r2SCAN gives the (110) surface of V4CrIr5 in P4/mmm (7.6 Å film) a mean distance to the nearest neighbour of 2.537 Å, a distance between the film's outermost nuclei of 5.732 Å and a shortest distance between two atoms of 2.382 Å.

r2SCAN gives a (0001)-oriented NbRu3 surface in P6_3/mmc, no. 194 (8.7 Å film) a mean distance to the nearest neighbour of 2.568 Å, a distance between the film's outermost nuclei of 6.449 Å and a shortest distance between two atoms of 2.557 Å.

HSE06 predicts that a (10-10)-oriented CsK2At3 surface in P-3m1, no. 164 (9.0 Å film) has a mean distance to the nearest neighbour of 3.490 Å, a distance between the film's outermost nuclei of 7.529 Å and a shortest distance between two atoms of 3.372 Å.

r2SCAN predicts that a (11-20)-oriented Mg3Y4Bi surface in R-3m, no. 166 (5.3 Å film) has a mean distance to the nearest neighbour of 3.157 Å, a distance between the film's outermost nuclei of 3.590 Å and a shortest distance between two atoms of 3.126 Å.

HSE06+D3 predicts that a nanosheet of Hf3TiS4Se4 in Cm, no. 8 (2 layers) has a mean distance to the nearest neighbour of 2.526 Å, a height between the outermost atoms of 9.447 Å and a mean spacing of the layers of 6.223 Å.

HSE06 predicts that the (010) surface of Rb2Au2SeTe in Amm2 (7.0 Å film) has a mean distance to the nearest neighbour of 2.807 Å, a distance between the film's outermost nuclei of 4.384 Å and a shortest distance between two atoms of 2.446 Å.

PBEsol predicts that a slab cut parallel to the (100) plane of MgCdZn4O6 (about 13 Å thick ({001} on the underlying tetragonal axes), with Sn for the outermost Zn) has a mean distance to the nearest neighbour of 2.104 Å, a height between the outermost atoms of 13.06 Å and a distance from a replaced site to the nearest atom of the rest of the film of 2.153 Å.

r2SCAN gives the (10-10) surface of La2Pd6Zn in P-3m1 (9.9 Å film) a mean distance to the nearest neighbour of 2.591 Å, a distance between the film's outermost nuclei of 8.132 Å and a shortest distance between two atoms of 2.477 Å.

r2SCAN+D3(BJ) gives a nanosheet of WReSe4 in Pmmn, no. 59 (2 layers) a mean distance to the nearest neighbour of 2.504 Å, a height between the outermost atoms of 10.06 Å and a mean spacing of the layers of 6.548 Å.

HSE06 gives a (100)-oriented MgSbSe2I surface in C2/m, no. 12 (19.8 Å film) a mean distance to the nearest neighbour of 2.673 Å, a distance between the film's outermost nuclei of 18.41 Å and a shortest distance between two atoms of 2.511 Å.

r2SCAN gives a (10-10)-oriented Pt7Au2 surface in P-31m, no. 162 (8.4 Å film) a mean distance to the nearest neighbour of 2.690 Å, a distance between the film's outermost nuclei of 7.206 Å and a shortest distance between two atoms of 2.644 Å.

r2SCAN predicts that a (11-20)-oriented Zn2WMoN4 surface in P-6m2, no. 187 (7.2 Å film) has a mean distance to the nearest neighbour of 1.912 Å, a distance between the film's outermost nuclei of 6.586 Å and a shortest distance between two atoms of 1.826 Å.

HSE06 predicts that a (11-20)-oriented Cd3ZnS2Te2 surface in P3m1, no. 156 (10.7 Å film) has a mean distance to the nearest neighbour of 2.510 Å, a distance between the film's outermost nuclei of 9.722 Å and a shortest distance between two atoms of 2.251 Å.

HSE06 predicts that a (001)-oriented RbSbO2 surface in C2/c, no. 15 (9.3 Å film) has a mean distance to the nearest neighbour of 2.155 Å, a distance between the film's outermost nuclei of 7.391 Å and a shortest distance between two atoms of 1.874 Å.

HSE06 gives a (100)-oriented Mg2AgAlSe4 surface in I-42m, no. 121 (11.9 Å film) a mean distance to the nearest neighbour of 2.430 Å, a distance between the film's outermost nuclei of 12.23 Å and a shortest distance between two atoms of 2.308 Å.

PBEsol gives a slab cut parallel to the (100) plane of SrCu2As2 (about 11 Å thick (on the ordered crystal's own axes), with Pd for the outermost Cu) a mean distance to the nearest neighbour of 2.571 Å, a height between the outermost atoms of 8.925 Å and a distance from a replaced site to the nearest atom of the rest of the film of 2.463 Å.

r2SCAN gives a (100)-oriented Mg2V3O8 surface in C2/m, no. 12 (4.9 Å film) a mean distance to the nearest neighbour of 1.875 Å, a distance between the film's outermost nuclei of 3.400 Å and a shortest distance between two atoms of 1.866 Å.

r2SCAN gives a (110)-oriented Ca2PtAu surface in P4/mmm, no. 123 (9.9 Å film) a mean distance to the nearest neighbour of 2.922 Å, a distance between the film's outermost nuclei of 7.636 Å and a shortest distance between two atoms of 2.846 Å.

HSE06 predicts that a (010)-oriented K2SrZn2S4 surface in C2/m, no. 12 (8.0 Å film) has a mean distance to the nearest neighbour of 2.492 Å, a distance between the film's outermost nuclei of 6.495 Å and a shortest distance between two atoms of 2.148 Å.

HSE06 predicts that a (010)-oriented CsRb4F5 surface in C2/m, no. 12 (8.0 Å film) has a mean distance to the nearest neighbour of 2.707 Å, a distance between the film's outermost nuclei of 6.337 Å and a shortest distance between two atoms of 2.665 Å.

r2SCAN gives a (100)-oriented MoRu2Ni surface in Imm2, no. 44 (5.4 Å film) a mean distance to the nearest neighbour of 2.497 Å, a distance between the film's outermost nuclei of 3.822 Å and a shortest distance between two atoms of 2.462 Å.

PBEsol predicts that a (100)-oriented Mn2Fe5Al surface in I4/mmm, no. 139 (7.7 Å film) has a mean distance to the nearest neighbour of 2.356 Å, a distance between the film's outermost nuclei of 6.222 Å and a shortest distance between two atoms of 2.299 Å.

HSE06 predicts that a (110)-oriented Tl4InBr5 surface in I4/m, no. 87 (22.0 Å film) has a mean distance to the nearest neighbour of 3.216 Å, a distance between the film's outermost nuclei of 20.80 Å and a shortest distance between two atoms of 3.054 Å.

r2SCAN gives the (110) surface of PtHg in P4/mmm (4.2 Å film) a mean distance to the nearest neighbour of 2.758 Å, a distance between the film's outermost nuclei of 2.688 Å and a shortest distance between two atoms of 2.631 Å.